Task: estimate the binary-encounter-Bethe (BEB) theory on G0W0 levels//ωB97X-D3(BJ) result for gaseous LaCp2(SiH3) (name: bis(cyclopentadienyl)(silyl)lanthanum) (remark: not checked against measurements).
Answer: total electron-impact ionization cross section at 8 eV 0.232 Å², total electron-impact ionization cross section at 10 eV 2.02 Å², total electron-impact ionization cross section at 12 eV 4.63 Å², total electron-impact ionization cross section at 15 eV 9.42 Å², total electron-impact ionization cross section at 20 eV 17.2 Å² and total electron-impact ionization cross section at 30 eV 27.7 Å²

Task: estimate the binary-encounter-Bethe (BEB) theory on G0W0 levels//ωB97X-D3(BJ) result for gaseous Hf(SH)2 (name: bis(sulfanyl)hafnium) (remark: not checked against measurements).
Answer: total electron-impact ionization cross section at 8 eV 0.235 Å², total electron-impact ionization cross section at 10 eV 0.985 Å², total electron-impact ionization cross section at 12 eV 2.41 Å², total electron-impact ionization cross section at 15 eV 4.93 Å², total electron-impact ionization cross section at 20 eV 8.41 Å² and total electron-impact ionization cross section at 30 eV 12.3 Å²

Task: estimate the binary-encounter-Bethe (BEB) theory on G0W0 levels//ωB97X-D3(BJ) result for gaseous CoCp(CO)2 (name: dicarbonyl(cyclopentadienyl)cobalt) (remark: not checked against measurements).
Answer: total electron-impact ionization cross section at 8 eV 0.0848 Å², total electron-impact ionization cross section at 10 eV 0.592 Å², total electron-impact ionization cross section at 12 eV 1.46 Å², total electron-impact ionization cross section at 15 eV 2.99 Å², total electron-impact ionization cross section at 20 eV 6.90 Å² and total electron-impact ionization cross section at 30 eV 13.4 Å²

Task: estimate the binary-encounter-Bethe (BEB) theory on G0W0 levels//ωB97X-D3(BJ) result for gaseous FeCpEt(CO) (name: carbonyl(cyclopentadienyl)(ethyl)iron) (remark: not checked against measurements; a ground state's spin is unsure).
Answer: total electron-impact ionization cross section at 8 eV 0.125 Å², total electron-impact ionization cross section at 10 eV 0.900 Å², total electron-impact ionization cross section at 12 eV 1.96 Å², total electron-impact ionization cross section at 15 eV 4.10 Å², total electron-impact ionization cross section at 20 eV 9.07 Å² and total electron-impact ionization cross section at 30 eV 16.7 Å²

Task: estimate the binary-encounter-Bethe (BEB) theory on G0W0 levels//ωB97X-D3(BJ) result for gaseous MnCp(CO)(CNMe) (name: carbonyl(cyclopentadienyl)(methyl isocyanide)manganese) (remark: not checked against measurements; a ground state's spin is unsure).
Answer: total electron-impact ionization cross section at 8 eV 0.494 Å², total electron-impact ionization cross section at 10 eV 1.55 Å², total electron-impact ionization cross section at 12 eV 2.73 Å², total electron-impact ionization cross section at 15 eV 5.35 Å², total electron-impact ionization cross section at 20 eV 10.7 Å² and total electron-impact ionization cross section at 30 eV 18.8 Å²

Task: estimate the binary-encounter-Bethe (BEB) theory on G0W0 levels//ωB97X-D3(BJ) result for gaseous GaMe(hfac) (name: (hexafluoroacetylacetonato)(methyl)gallium) (remark: not checked against measurements).
Answer: total electron-impact ionization cross section at 8 eV 0.0615 Å², total electron-impact ionization cross section at 10 eV 0.257 Å², total electron-impact ionization cross section at 12 eV 0.605 Å², total electron-impact ionization cross section at 15 eV 1.58 Å², total electron-impact ionization cross section at 20 eV 5.29 Å² and total electron-impact ionization cross section at 30 eV 12.6 Å²

Task: estimate the binary-encounter-Bethe (BEB) theory on G0W0 levels//ωB97X-D3(BJ) result for gaseous AlMe(NH2) (name: amido(methyl)aluminium) (remark: not checked against measurements).
Answer: total electron-impact ionization cross section at 8 eV 0.0808 Å², total electron-impact ionization cross section at 10 eV 0.484 Å², total electron-impact ionization cross section at 12 eV 1.17 Å², total electron-impact ionization cross section at 15 eV 2.39 Å², total electron-impact ionization cross section at 20 eV 4.67 Å² and total electron-impact ionization cross section at 30 eV 7.54 Å²

Task: estimate the binary-encounter-Bethe (BEB) theory on G0W0 levels//ωB97X-D3(BJ) result for gaseous Ta(OEt)3 (name: triethoxotantalum) (remark: not checked against measurements).
Answer: total electron-impact ionization cross section at 8 eV 1.52 Å², total electron-impact ionization cross section at 10 eV 2.51 Å², total electron-impact ionization cross section at 12 eV 3.75 Å², total electron-impact ionization cross section at 15 eV 6.55 Å², total electron-impact ionization cross section at 20 eV 12.6 Å² and total electron-impact ionization cross section at 30 eV 21.3 Å²